Calculated properties

With MACE-MPA-0 (machine-learned potential), we obtain for AlGa2N3 in #186 an E_f of -0.84 eV/atom.